First-principles data

crystal  symmetry  system  theory  remark  magnetic moment [μB/atom]
Ni2MnGa  I4/mmm, no. 139  (100)-oriented surface, 7.5 Å film  r²SCAN  -  1.20
Cu5SbAsO10  P1, no. 1  -  PBEsol  -  0.18
TaV2C3  P-62c  -  PBE  -  0.32
pyrochroite H2MnO2  P-3m1  sheet, 2 layers  HSE06  not the ground state  1.00
FeNbTe3  P21/m, no. 11  two-dimensional structure, 1 layer  PBE+D3(BJ)  -  0.39
Mn2PAs  Pmc21, no. 26  -  AM05  -  0.74
Mn3Ge  Pm-3m  (111) surface, 8.3 Å film  PBEsol  doubtful  1.38
VO2(R)  -  (100)-oriented surface, 11.5 Å film  vdW-DF-cx  -  0.33
NiFe  Pmmn, no. 59  (100)-oriented surface, 7.5 Å film  r²SCAN  -  1.84
CrFe2Al  Fm-3m, no. 225  (110)-oriented surface, 5.9 Å film  PBE  doubtful  0.33
CoAg  R-3m, no. 166  (11-20)-oriented surface, 6.8 Å film  PBE  -  0.89
C38-type MnAlGe  -  (100)-oriented surface, 3.8 Å film  optB86b-vdW  -  0.96
MnFe2Co  P4mm, no. 99  -  r²SCAN  -  2.52
CdCl2-type CoCl2  R-3m  -  PBEsol0  -  1.00
Au4CoCuSn2  I4mm, no. 107  -  PBE  -  0.17
ScVSn2  Pmn21, no. 31  -  r²SCAN  -  0.41
NiO  Fm-3m  -  PBE  not the ground state  0.75
Fe3Co  Immm, no. 71  (010)-oriented surface, 7.9 Å film  r²SCAN  -  2.53
LaMnRuSi2  I-4m2, no. 119  (100)-oriented surface, 6.1 Å film  PBEsol  -  0.55
MnVSi2  P21, no. 4  -  PBE  -  0.23
TiVS4  P2/m, no. 10  -  LDA  doubtful  0.00
CoFe  -  (010)-oriented film, about 12 Å thick ({110} on the underlying cubic axes), with Mo for the outermost Fe  LDA  -  1.35
L12 Pt3Mn  Pm-3m, no. 221  (111)-oriented surface, 6.8 Å film  PBE  -  1.16
MgCoF4  Cmmm, no. 65  (010)-oriented surface, 6.6 Å film  PBE+U  -  0.50